When Sr4BiSbBr2 [#10] (1/1 superlattice) is calculated with DFT (PBEsol), the V/N is 36 A^3/atom.
When a two-dimensional structure of CdBr2 (cadmium bromide) (180°-twisted bilayer, Br-on-Cd stacking) is calculated with DFT-LDA, the bilayer E_bind per unit area is 0.120 J m-2.
We ran r2SCAN meta-GGA on CaSb2O4 [#12] and found that its threshold energy for strong absorption (10 per micrometer) is 3.749 eV, its R(589 nm) is 15.66 %, its RI at 589 nm is 2.310, its extinction coefficient κ (λ = 589 nm) is 0.000, its RI at 193 nm is 2.041 and its extinction coefficient κ (λ = 193 nm) is 1.338.
We ran r2SCAN meta-GGA on CuSiAsTe [#160] and found that its D(E) averaged from about 0.4 eV below to about 0.4 eV above EF is 0.266 states/eV per atom.
When Co4Al4GaGe [P-3m1] (1 + 1 superlattice) is calculated with SevenNet-l3i5 (machine-learned potential), the V/N is 14 A^3/atom.
We ran r²SCAN+D3(BJ) on a two-dimensional structure of SrH2S2 and found that its VBM depth below vacuum is 5.5 eV.
When In8BiSb [#164] (1/1 superlattice) is calculated with DFT (PBEsol) (remark: doubtful: differences from other cells or methods may come from unequal k-meshes, smearings or other settings), the V/N is 27 A^3/atom.
When Zr2Pd4ZnGa [P-3m1] (1 + 1 superlattice) is calculated with SCAN, the D(E) averaged from about 0.4 eV below to about 0.4 eV above EF is 0.521 states/eV per atom.
When AlB2 (aluminum diboride) [#191] is calculated with HSE06 hybrid DFT, the E_f is -0.1 eV per atom. Experimentally, AlB2 (P6/mmm) has a formation enthalpy of -0.231 eV/atom (hexagonal).
We ran LAK on Zr2Ti2Mn3Rh [#99] (2/2 superlattice) (remark: doubtful: it includes the strain energy of another functional's geometry) and found that its E_f is -0.2 eV per atom.
When CaMgNbN3 [#5] is calculated with r2SCAN meta-GGA, the CBM effective mass is 0.61 m_0.
We ran r2SCAN meta-GGA on Y4N [C2/c] and found that its average bond length from N to its 4 closest atoms is 2.223 Å.
When Pd6AlIn [#166] (2/2 superlattice) is calculated with DFT-LDA, the D(E) averaged from about 0.4 eV below to about 0.4 eV above EF is 0.772 states/eV per atom.
When ScCu2Ga3 [#191] is calculated with r2SCAN meta-GGA, the mass density is 6.876 g/cm3, the average nearest-neighbor distance is 2.573 Å, the a-axis lattice constant is 5.156 Å, the unit-cell parameter c is 3.999 Å and the average bond length from Ga to its 8 closest atoms is 2.535 Å.
We ran PET-OMat-S (machine-learned potential) on SrCaNi2Sn2Ge4 [Aem2] (2 + 2 superlattice) and found that its polycrystalline shear modulus in the Voigt-Reuss-Hill approximation is 25.78 GPa, its Young's modulus (Voigt–Reuss–Hill average) is 68.74 GPa, its VRH Poisson's ratio is 0.333, its polycrystalline longitudinal sound velocity is 4.104 km s⁻¹, its transverse elastic wave velocity in the polycrystal is 2.052 km s⁻¹ and its Debye characteristic temperature from elastic data is 248.6 K.
When LaScAl4 [F-43m] (1 + 1 superlattice) is calculated with rSCAN (remark: doubtful: it includes the strain energy of another functional's geometry), the E_f is -0.5 eV per atom.